{"formula": "4H-SiC", "sg": "P63mc", "case": "V_C–Cl_C pair, 4H polytype, charge +2, spin 1/2, on the quasi-cubic site of C and the quasi-cubic site of C, about C1 symmetry", "xc": "r²SCAN on HSE06 geometries", "sum of C atomic spin populations [electrons]": 0.36, "sum of Cl atomic spin populations [electrons]": 0.00, "sum of Si atomic spin populations [electrons]": 0.65}